Within PBEsol, a thin (110)-oriented layer of Al2Cu (about 8 Å thick) (remark: doubtful) is found to have an average DOS within approximately ±0.2 eV of the Fermi level of 0.536 states/eV per atom.

SrCu2Sb2(110) in P4/nmm (6.8 Å film) was studied in PBEsol (remark: doubtful), where its average DOS within approximately ±0.2 eV of the Fermi level equals 0.402 states/eV per atom.

TaNbTc2(110) in Fm-3m (9.0 Å film) was studied in LDA (VWN), where its average DOS within approximately ±0.2 eV of the Fermi level equals 0.837 states/eV per atom.

A thin (11-20)-oriented layer of HfNbC2 (about 8 Å thick ({110} on the underlying cubic axes), with W for the outermost Nb) was studied in PBEsol, where its average DOS within approximately ±0.2 eV of the Fermi level equals 0.343 states/eV per atom.

W2Ni(001) in I4/mmm (8.3 Å film) was studied in RPBE, where its average DOS within approximately ±0.2 eV of the Fermi level equals 1.061 states/eV per atom.

Within WC, the (001) surface of NiH in Fm-3m (7.4 Å film) (remark: doubtful) is found to have an average DOS within approximately ±0.2 eV of the Fermi level of 0.532 states/eV per atom.

Within PBE, TiN in P63/mmc is found to have an average DOS within approximately ±0.2 eV of the Fermi level of 0.373 states/eV per atom and a mean Fermi speed of 4.749 10⁵ m/s.

TiNbRu2 in Fm-3m was studied in LDA, where its average DOS within approximately ±0.2 eV of the Fermi level equals 1.083 states/eV per atom and its mean Fermi speed equals 3.016 10⁵ m/s.

CoAg in P-6m2 was studied in optB88-vdW, where its average DOS within approximately ±0.2 eV of the Fermi level equals 1.168 states/eV per atom, its mean Fermi speed equals 2.867 10⁵ m/s, its spin polarisation in the vicinity of the Fermi level equals -74.71 % and its highest spin moment of any atom equals 1.652 μ_B.

Within LDA, TiCoSi(010) in Pnma (7.3 Å film) is found to have an average DOS within approximately ±0.2 eV of the Fermi level of 0.955 states/eV per atom.

Within PBEsol, TiSe(10-10) in P63/mmc (11.6 Å film) is found to have an average DOS within approximately ±0.2 eV of the Fermi level of 0.899 states/eV per atom.

Within PBEsol, Nb2CN in P4/mmm is found to have an average DOS within approximately ±0.2 eV of the Fermi level of 0.414 states/eV per atom and a mean Fermi speed of 8.358 10⁵ m/s.

rock-salt ZrN was studied in r2SCAN, where its average DOS within approximately ±0.2 eV of the Fermi level equals 0.314 states/eV per atom and its mean Fermi speed equals 10.72 10⁵ m/s.

hcp Ag(0001) in P63/mmc (14.4 Å film) was studied in r2SCAN, where its average DOS within approximately ±0.2 eV of the Fermi level equals 0.290 states/eV per atom.

Within PW91, Fe2RhCo in P4/mmm is found to have an average DOS within approximately ±0.2 eV of the Fermi level of 0.761 states/eV per atom, a mean Fermi speed of 3.014 10⁵ m/s, a spin polarisation in the vicinity of the Fermi level of -67.44 % and a highest spin moment of any atom of 2.953 μ_B.

Within LDA, B2CTe in P3m1 is found to have an average DOS within approximately ±0.2 eV of the Fermi level of 0.258 states/eV per atom and a mean Fermi speed of 6.336 10⁵ m/s.